Simulation summary

* amorphous phase of InGaZnO₄ (270 K/ps quench), Ga atom (bonded to 4 O; 3.65 Å from the defect) at interstitial H (charge +1; as a hydroxyl; nearest metals Ga at 2.4 Å, Zn at 2.5 Å, Zn at 2.6 Å, In at 2.9 Å and Zn at 2.9 Å): r2SCAN (remark: such values missed their lab check; a learned potential made the glass; includes a lasting rearrangement of the glass) ⁷¹Ga QCC (C_Q) 22.3 MHz, asymmetry parameter η of the electric field gradient tensor 0.69